## W2Nb2SSe7 in Pm, no. 6
rev-vdW-DF2 results
remark: doubtful
average DOS within approximately ±0.4 eV of the Fermi level: 0.376 states/eV per atom

## MoReS2Te2 in Imm2, As substituting for S (next to 2 Mo and 1 Re), 1 in 8
PBE results
average DOS within approximately ±0.4 eV of the Fermi level: 0.461 states/eV per atom

## SnIn2Ag4Sb in Pmm2, no. 25, neutral silver-on-tin antisite, 32-atom simulation cell
r2SCAN+rVV10 results
average DOS within approximately ±0.4 eV of the Fermi level: 0.341 states/eV per atom

## Ni2PdHfGe2 in P4mm, no. 99, neutral nickel-on-hafnium antisite, 24-atom simulation cell
PBE results
average DOS within approximately ±0.4 eV of the Fermi level: 0.713 states/eV per atom

## Ti3NbSi2Ge2 in Pmmm, no. 47, silicon-site antimony, 25% Sb substitution
PBE results
average DOS within approximately ±0.4 eV of the Fermi level: 0.574 states/eV per atom

## Si7C in Amm2, no. 38
LDA results
average DOS within approximately ±0.4 eV of the Fermi level: 0.112 states/eV per atom

## MoTaN in P4/nmm, no. 129, nitrogen-site oxygen, 1-in-8 replacement
PBE results
average DOS within approximately ±0.4 eV of the Fermi level: 0.287 states/eV per atom

## V2CN in P4/mmm, no. 123, carbon-site boron, 12.5% B substitution
r²SCAN results
average DOS within approximately ±0.4 eV of the Fermi level: 0.643 states/eV per atom

## Ni4CoFe3B4 in Amm2, no. 38
vdW-DF-cx results
average DOS within approximately ±0.4 eV of the Fermi level: 0.853 states/eV per atom
spin polarization ratio near the Fermi energy: -25.52 %
largest atomic spin magnetic moment: 2.029 Bohr magnetons

## pyrite-type platinum dibismuthide, platinum-site silver, 25% Ag substitution
PBE results
average DOS within approximately ±0.4 eV of the Fermi level: 0.471 states/eV per atom

## TiPtSTe3 in Pm, Sb substituting for Te (site 2 of 3), 1 in 12
LDA results
average DOS within approximately ±0.4 eV of the Fermi level: 0.299 states/eV per atom

## PtSnSSe3 in P3m1, no. 156, neutral tin-on-selenium antisite (site 3 of 3), 24-atom simulation cell
PBE+D3(BJ) results
average DOS within approximately ±0.4 eV of the Fermi level: 0.338 states/eV per atom

## HfTaSe4, sheet
r²SCAN results
remark: doubtful
average DOS within approximately ±0.4 eV of the Fermi level: 0.374 states/eV per atom

## fcc palladium, iridium on a lattice site, 1-in-27 replacement
PBEsol results
remark: doubtful: the average over energy may be far from the value at the Fermi level itself, and can even change the other way
average DOS within approximately ±0.4 eV of the Fermi level: 1.572 states/eV per atom

## Ni2LaP2 in I4/mmm, no. 139, nickel-site zinc, 1-in-10 replacement
PBE results
average DOS within approximately ±0.4 eV of the Fermi level: 0.588 states/eV per atom

## Pt5S2Se8 in P-3m1, no. 164, selenium-site antimony (site 2 of 4), 12.5% Sb substitution
vdW-DF-cx results
average DOS within approximately ±0.4 eV of the Fermi level: 0.291 states/eV per atom